Q: What does DFT (LDA) give for Li+In co-substituted ZnO in the zinc blende structure (cation site fractions: Li 8.33%, In 8.33%) (stress-free, one quasi-random Zn40Li4In4O48 cell) (remark: not checked against measurements)?
A: The a lattice parameter is 4.513 Å.

Q: What does ωB97X-D3(BJ) give for gaseous Rh(NMe2)2 (name: bis(dimethylamido)rhodium)?
A: The centre-to-ligand Rh–N distance is 1.872 Å and the N–Rh–N angle is 152 degrees.

Q: What does DFT (r2SCAN) give for the bcc Mo(110) / 3 atomic planes of O-terminated monoclinic MoO2(010) / bcc Mo(110) junction (listed from the bottom up, matched at 12:3:12 surface cells, strained by up to 2.8%, each crystal's close-packed rows turned from the last one's by 12° then 12°) (remark: an idealized interface; a layer is distorted or partly rebuilt; a lower structure may exist)?
A: The interfacial interlayer distance at the lower Mo/MoO2 interface is 1.28 Å, the nearest-neighbor Mo-O distance (shortest) across the lower MoO2/Mo interface is 2.03 Å and the shortest Mo-Mo distance (between the lower Mo and the MoO2) is 2.64 Å.

Task: estimate the LAK on r2SCAN geometries result for a Ga atom (bonded to 4 O; 3.81 Å from the defect) at an O vacancy holding one H (charge -1; as H on metal; the missing O was bonded to 2 Ga and 2 Zn; nearest metals Ga at 1.8 Å, Zn at 2.5 Å, Ga at 2.9 Å, In at 3.3 Å and Zn at 3.5 Å) in amorphous InGaZnO4 of low density (5.24 g/cm³) (remark: such values missed their lab check; a learned potential made the glass; it may ionize in a larger cell; metals trap two of the electrons, and in HSE06 such forms are almost never as stable as charge +1; includes a lasting rearrangement of the glass).
Answer: C_Q(⁷¹Ga) 16.8 MHz

Q: What does r2SCAN+rVV10 + harmonic transition-state theory on rescaled rev-vdW-DF2 geometries and vibrations give for oxygen ingress at the Al/Co-terminated (110) face of CoAl (the most weakly bound atom of an adsorbed layer of 10.3 O atoms/nm² (7 per cell), with the others left on the surface, from its most stable site on the surface to that up to 2.15 Å deep) (remark: not checked against measurements; the slab may have a lower magnetic state; magnetic, but relaxed without spin)?
A: The common logarithm of the first-order rate constant (s⁻¹) at 200 °C is -2.8, the common logarithm of the first-order rate constant (s⁻¹) at 300 °C is -0.1 and the common logarithm of the first-order rate constant (s⁻¹) at 400 °C is 1.8.

Q: What does r2SCAN+rVV10 with HSE06 band edges give for Y_As in α-As2Se3 (on the 4e site with 3 Se neighbours at a mean 2.42 Å) (remark: less sure for a partly filled d or f shell)?
A: The (2+/0) level relative to the valence band maximum is 0.33 eV and the (2+/0) level's depth below the conduction band minimum is 1.67 eV.

Task: estimate the DFT (r2SCAN) result for Al_Ge in quartz-type GeO2 (in its lowest form at each charge) (remark: not checked against measurements).
Answer: relaxation volume for q = -1, E_F at the VBM 3.4 Å^3, relaxation volume of the defect with charge -1, electron chemical potential at the CBM -3.3 Å^3, change in formation energy per unit tensile biaxial strain in the (001) plane for charge state -1 with the Fermi level at the valence band maximum -26 meV/%, strain derivative of the defect formation energy for uniaxial stress along [100] (tensile strain positive), charge state -1, E_F at the VBM, minimum over defect orientations -13 meV/% and maximum strain derivative of the defect formation energy over orientations, uniaxial tension along [100], charge state -1, Fermi level at the VBM -1 meV/%

Task: estimate the hybrid DFT (HSE06) result for interstitial H near the interface in model 2 of a-SiO2 on a-InGaZnO4 (5.0 Å into the amorphous InGaZnO4 from interface 1, bonded to 1 O at charge +1, bonded to 2 In at charge -1) (remark: one site in one model; shallow levels aren't counted).
Answer: stable charge q between the valence and conduction band edges of a-InGaZnO4 1 e

Q: What does r2SCAN-D4/SMD//B3LYP-D4 give for HF2⁻ attack on a B(OH)2-OB(OH)2 cluster representing B2O3 with B–O bond rupture in aqueous medium (3 further explicit waters, etchant at 1 mol/L, associative path) (remark: this method missed its lab check)?
A: The complexation free energy at 25 °C (reactant complex minus separated reactants) is 0.5 kJ mol⁻¹, the Gibbs free energy of the first transition state (B-F bond formation and H transfer) relative to the separated reactants at 25 °C is 34.7 kJ mol⁻¹, the ΔG(separated reactants → intermediate adduct) at 25 °C is 4.9 kJ mol⁻¹, the Gibbs free energy ΔG at 25 °C of the second transition state, in which the B–O bond breaks and H is transferred, referenced to infinitely separated reactants is 31.5 kJ mol⁻¹ and the ΔG of the product complex vs. separated reactants (25 °C) is -12.0 kJ mol⁻¹.

Q: What does rev-vdW-DF2 give for D0a Cu3Al?
A: The atomic volume is 12 Å^3/atom.

Q: What does r2SCAN+rVV10//rev-vdW-DF2 give for the reaction Mo((CH3)3CN)2Cl2(g) + 2 HCHO(g) → Mo(s) + 3/2 CH3C(CH2)CH3(g) + 2 HCN(g) + 2 CO(g) + 3 H2(g) + 2 HCl(g) (remark: this method missed its lab check, putting depositions too far uphill)?
A: The electronic energy of reaction is 7.43 eV, the free energy of reaction, ΔG_r, at 200 °C and a partial pressure of 1 bar for each gas is 1.32 eV, the free energy of reaction, ΔG_r, at 300 °C and a partial pressure of 1 bar for each gas is 0.25 eV and the free energy of reaction, ΔG_r, at 400 °C and a partial pressure of 1 bar for each gas is -0.81 eV.

Task: estimate the r2SCAN-D4//ωB97X-D3(BJ) result for the gas-phase EI fragmentation WO2S + e⁻ → [WO2]⁺ + S + 2e⁻ (remark: not checked against measurements).
Answer: thermochemical threshold E_th(0 K) 13.33 eV